With PBEsol ΔSCF on r²SCAN+rVV10 geometries, we obtain for a surface N atom (bonded to 2 H and Si, and to Al of the adsorbate; donating 2 H bonds to N; level with the adsorbate-free surface's top heavy atom) beside intact adsorbed AlMeCl2 on β-Si3N4(0001) surface with 6.0 NH2 and 6.0 NH groups per nm² (adsorption density 0.67 nm⁻²) (remark: its lab check passed, but had no case like this) a core-level N 1s binding energy (from the vacuum level of the adsorbate-free surface, calibrated to one measured line) of 402.87 eV and a core-level N 1s binding-energy shift (relative to the substrate's own line) of 2.32 eV.